We ran HSE06 on Ga-site vanadium in Al7GaN8 (space group Cm, monoclinic) (an ordered alloy) and found that its d_min(V–N), q = +2 is 1.81 Å, its vanadium displacement from the lattice site in the +2 charge state is 0.02 Å, its d_min(V–N), q = +1 is 1.86 Å, its vanadium displacement from the lattice site in the +1 charge state is 0.05 Å, its d_min(V–N), q = 0 is 1.95 Å and its vanadium displacement from the lattice site in the 0 charge state is 0.06 Å.
When C-site vanadium in silicon carbodiimide nitride (space group Aea2, orthorhombic) is calculated with DD-RSH-CAM, the d_min(V–N), q = -1 is 1.69 Å, the vanadium displacement from the lattice site in the -1 charge state is 1.12 Å, the d_min(V–N), q = -2 is 1.71 Å, the vanadium displacement from the lattice site in the -2 charge state is 1.15 Å, the d_min(V–N), q = -4 is 1.72 Å and the vanadium displacement from the lattice site in the -4 charge state is 1.16 Å.